Calculated properties

Q: What does DFT-r2SCAN give for alpha-B2O3 (P3121) (temperature: 300)?
A: The r2SCAN Boltzmann-transport lattice thermal conductivity κl along the best-conducting direction at room temperature is 11.46 W m-1 K-1, the lattice contribution to the thermal conductivity at room temperature (directional average, single isotope per element, r2SCAN + BTE) is 9.62 W m-1 K-1, the Γ_4ph/Γ_total of heat-carrying phonons at room temperature (r2SCAN, BTE) is 13.0 %, the κ-weighted median phonon MFP (r2SCAN, BTE, 300 K) is 14.7 nm, the lattice contribution to the thermal conductivity along a at room temperature (Boltzmann transport, r2SCAN functional) is 11.46 W m-1 K-1 and the BTE-calculated b-direction phonon thermal conductivity κph at room temperature in r2SCAN is 11.46 W m-1 K-1.
In the lab, B2O3 (amorphous) shows a thermal conductivity of 0.58 W/(m K) (300 K).